| crystal | symmetry | method | mean distance from N to its 5 nearest neighbours [Å] | mean distance from O to its 5 nearest neighbours [Å] |
|---|---|---|---|---|
| Nb<sub>6</sub>C<sub>2</sub>ON<sub>3</sub> | Cm, no. 8 | DFT (r2SCAN) | 2.153 | 2.186 |